Simulation summary

We ran PBEsol on Sc6YInO12 (#148) and found that its lowest optical phonon at the zone centre (negative if imaginary) is 110.4 cm⁻¹, its mean electronic relative permittivity is 4.571, its long-wavelength refractive index (mean over directions) is 2.138 and its birefringence (extraordinary less ordinary index) is 0.001.
We ran TM on lautite (CuAsS) and found that its density of states within about 0.4 eV of the Fermi level is 0.093 states/eV per atom.
When Sr2CaSb2 (#36) is calculated with DD-r2SCANH, the calculated smallest direct gap is 2.211 eV.
We ran PBEsol on Ba4CoCuO6 (#12) and found that its volume is 16.8 Å³/atom.
We ran rev-vdW-DF2 on ScPtAg (#107) and found that its energy of formation is -0.74 eV/atom.
When TaW (#25) is calculated with r2SCAN, the density is 17.64 g/cm³, the mean distance to the nearest neighbour is 2.637 Å, the lattice constant a is 5.152 Å, the lattice constant b is 5.172 Å, the lattice constant c is 5.155 Å and the mean distance from the Ta site to its first shell of neighbours is 2.974 Å.
When In3Al2P4Sb (#44) (+1.6% uniaxial strain along [100], other dimensions held) is calculated with HSE06, the calculated smallest direct gap is 1.346 eV, the energy relative to the unstrained cell is 2.522 meV/atom and the uniaxial stress, positive in tension is 1.987 GPa.
We ran LDA on HfCo2Cu (#123) and found that its volume is 12.1 Å³/atom.
We ran r2SCAN on LaFeGe3 (#107) (-2.25% biaxial strain in the (001) plane, other dimensions held) and found that its density of states within about 0.2 eV of the Fermi level is 0.451 states/eV per atom, its energy relative to the unstrained cell is 15.49 meV/atom and its mean in-plane stress, positive in tension is -6.218 GPa.
When Ta2NbWS6 (R3) is calculated with PBEsol, the bulk modulus is 155 GPa.
We ran SOGGA11 on B19 MoIr and found that its energy of formation is -0.36 eV/atom.
We ran HSEsol on Al4AsSbBi2 (#10) and found that its density of states within about 0.2 eV of the Fermi level is 0.367 states/eV per atom.
When BaKAuF6 (#5) (on the lattice of BaAgAuF6) is calculated with r2SCAN, the mean distance to the nearest neighbour is 2.172 Å and the mean distance from the K site to its 4 nearest neighbours is 2.610 Å.
When NbW (#65) (at 10 GPa) is calculated with PBEsol, the volume is 15.8 Å³/atom.
When NaLiCdI4 (#10) is calculated with PBEsol, the transverse speed of sound in a polycrystal is 1.371 km/s and the elastic Debye temperature is 141.6 K.
When CaMg2H6 (#123) is calculated with r2SCAN, the volume is 11.7 Å³/atom.